First-principles data

| compound | space group | system | theory | remark | result |
|---|---|---|---|---|---|
| As-on-Si substitutional center near the interface of SiO2 with the polar basal planes of 4H-SiC | - | 2.5 Å into the amorphous SiO2 from interface 2, the C face, (000-1), of 4H-SiC against SiO2, at a site bonded to 1 C + 3 O | HISS | one site in one model; its depth differs with its charge; the same calculation in HSE06 missed its lab check | transition level above valence band of 4H-SiC (+1/0) 2.03 eV |
| SiO2-covered Si(001) | - | Si atom (bonded to 1 S at 2.18 Å and 3 Si at 2.33 to 2.41 Å; bonded to the added S; 0.8 Å into the Si from the interface) at a Si dangling bond (backed by three Si, a model of the Pb1 centre) with added S (charge +1; at the interface) in a stack | PBEsol ΔSCF on HSE06 geometries | atoms' shifts narrowly missed their lab check; one small model of the interface; the frozen core made Si's shifts 12% too large in test molecules | core-level Si 2p binding-energy shift (relative to the mean line inside the Si without the defect) 0.72 eV; initial-state part of the Si 2p shift (relative to the mean line inside the Si without the defect) 0.62 eV; final-state (screening) part of the Si 2p shift (relative to the mean line inside the Si without the defect) 0.10 eV |
| the reaction NiCl2* → NiCl* + Cl* on Ni-terminated δ-Ni2Si(100) (axes b < a < c) precovered with 22.9 Ni per nm² | - | 1.05 nm² cell | r2SCAN+rVV10//rev-vdW-DF2 | the same calculation in rev-vdW-DF2 missed its lab check on clean surfaces' barriers; a bond is so stretched that an adsorbate may be little more than its pieces; may include the slab's own magnetism; an adsorbed state may be short-lived; it may split as it lands; no saddle was found on the path | energy of the proposed path's top above the adsorbed reactant 0.00 eV |
| N2/Mo(110) with 2.3 EtCp nm⁻² preadsorbed | - | periodic surface cell of 1.75 square nanometres | optB88-vdW//rev-vdW-DF2 | the same calculation in rev-vdW-DF2 missed its lab check on clean surfaces; the clean surface's cell may differ in width | change in adsorption energy from the clean surface (positive if weaker) 0.27 eV |
| Si(111) surface with each topmost Si atom capped by a single OH | - | etch step (*Si)3Si(OH) + HF(g) → (*Si)2SiF(OH) + *SiH (HF breaking the Si-Si back bond), lateral cell size: 1.15 nm² | r2SCAN+rVV10 | - | change in the cell's outward dipole (with the products adsorbed, from the surface before the step) -0.20 e Å |
| Si vacancy close to the interface between pseudomorphic Si and the underlying Si0.75Ge0.25(001) | - | in Si0.75Ge0.25, 2.1 Å from interface 1, bonded to 4 Si atoms | HSE06 | one site in one model; shallow levels aren't counted; a nearby site is lower; a lower state of another sort isn't counted | stable charge with the Fermi level at the VBM of Si0.75Ge0.25 1 e; stable charge with the Fermi level at the CBM of Si0.75Ge0.25 -2 e |
| amorphous Ga-Zn oxide (Ga:Zn = 1:5) | - | O atom (neighbours Ga at 1.86 Å (which has 4 O), Zn at 2.00 Å (4 O), Zn at 2.01 Å (2 O), Zn at 2.31 Å (4 O); 2.87 Å from the defect) at an O vacancy with one H 2.3 Å away (charge -1; as H on metal; the missing O was bonded to 1 Ga and 3 Zn; the metals nearest to the vacant site are Zn at 1.3 Å, Ga at 1.5 Å, Zn at 2.0 Å, Zn at 2.4 Å and Zn at 3.5 Å) | HSE06 on r2SCAN geometries | such values missed their lab check; a learned potential made the glass; metals trap two of the electrons, and in HSE06 such forms are almost never as stable as charge +1 | quadrupole coupling C_Q of ¹⁷O -3.52 MHz; field-gradient asymmetry η 0.80 |
| iridium oxide (IrO2) | P4_2/mnm, no. 136 | C in an interstitial position, stablest configuration, C reservoir: diamond | RPBE on rescaled r2SCAN geometries | not checked against measurements | solution energy (without zero-point energy) 3.57 eV |